When a (0 0 1)-oriented surface of CsHgBrI2 (P21/m) (8.2 Å slab) is calculated with HISS, the computed bandgap is 3.85 eV. We ran TM on AlIn2Se3 (P1) and found that its computed bandgap is 1.28 eV. When a (0 1 0)-oriented surface of Lu2Zr2O7 (C2/m) (9.2 Å slab) is calculated with PBEsol, the computed bandgap is 3.47 eV. We ran GW (G₀W₀@r2SCAN) on ordered Mg0.25Zn0.25Hg0.5Se0.25Te0.75 (Pmm2) and found that its computed bandgap is 1.16 eV. When a (10-10)-oriented surface of Pb2CdSe3 (P-3m1) (3.6 Å slab) is calculated with HSE12, the computed bandgap is 1.44 eV. We ran HSEsol on SrAg5In (I-4m2) and found that its computed bandgap is 0.00 eV. When GePtO4 (Cmmm) is calculated with r2SCAN, the computed bandgap is 0.00 eV. We ran PBEsol+DMFT on Pt2Pd2Ni5 (C2/m) and found that its computed bandgap is 0.00 eV. We ran HSE06 on the (10-10) surface of WMoC (P-3m1) (5.3 Å film) and found that its computed bandgap is 0.00 eV. When SrIr (Pnma) is calculated with PBEsol, the computed bandgap is 0.00 eV. When a (0001) film of TiZn3 (about 8 Å thick, with Pt for the outermost Zn) is calculated with HSE06, the computed bandgap is 0.00 eV. We ran HSE12s on a (0 1 0)-oriented surface of MgAgInSe3 (Cm) (4.2 Å slab) and found that its computed bandgap is 2.79 eV. When an ultrathin sheet of Co3NiO8 (R-3m) (1-layer-thick film) is calculated with LDA, the computed bandgap is 0.00 eV. When a (11-20)-oriented surface of ordered Sn0.4Ge0.6Se0.2Te0.8 (R3m) (4.3 Å slab) is calculated with PBEsol, the computed bandgap is 0.54 eV. We ran HSE06 on the (001) surface of Ti3Ni2Si4 (C2/m) (20.4 Å film) and found that its computed bandgap is 0.00 eV. We ran HSE06 on a (010) film of Y6C2NTe3 (about 11 Å thick ({11-20} on the underlying hexagonal axes)) and found that its computed bandgap is 0.00 eV. We ran HSE06 on VW3 (Immm) and found that its computed bandgap is 0.00 eV. We ran HSEsol on the (10-10) surface of TaMo2N3 (P-31m) (12.9 Å film) and found that its computed bandgap is 0.00 eV. We ran PBEsol on a (1 1 0)-oriented surface of La6CN2 (P-1) (12.4 Å slab) and found that its computed bandgap is 0.00 eV. When a (0 0 1)-oriented surface of Ni8InSn2 (Immm) (10.9 Å slab) is calculated with HISS, the computed bandgap is 0.00 eV. We ran HLE16 on Cd2SnSe4 (I-4) and found that its computed bandgap is 1.65 eV. When a (1 1 0)-oriented surface of SnSe (I4/m) (12.1 Å slab) is calculated with GW (G₀W₀@r2SCAN), the computed bandgap is 2.39 eV. Experiment gives bulk SnSe (orthorhombic distorted rock salt) a band gap of 0.9 eV (300 K, indirect). We ran SG4 on Nb2IrCo3 (P63/mmc) and found that its computed bandgap is 0.00 eV. When a (1 0 0)-oriented surface of Ba2PbF6 (Immm) (6.4 Å slab) is calculated with PBEsol, the computed bandgap is 4.75 eV. We ran PBEsol on a (0 0 1)-oriented surface of rocksalt YSe (11.4 Å slab) and found that its computed bandgap is 0.00 eV. When bulk YSe (Fm-3m) is measured, the band gap is 0 eV (a metal, no gap). When LiAl4InS4Se4 (P-42m) is calculated with PBEsol, the computed bandgap is 1.79 eV. We ran HSE06 on PdNi4 (I4/mmm) and found that its computed bandgap is 0.00 eV. We ran r2SCAN+SOC on a (10-11)-oriented surface of Pt7Ag6 (R-3m) (13.5 Å slab) and found that its computed bandgap is 0.00 eV. When a (0001)-oriented surface of CaZrO3 (R-3) (10.1 Å slab) is calculated with PBEsol, the computed bandgap is 3.57 eV. We ran HSE06 on Hf4AlC2Te (P-6m2) and found that its computed bandgap is 0.00 eV. When a (11-20)-oriented surface of NaYSSe (R3m) (4.0 Å slab) is calculated with vdW-DF3-opt2, the computed bandgap is 2.75 eV. When BaRh2In5 (Immm) is calculated with r2SCAN+SOC, the computed bandgap is 0.00 eV.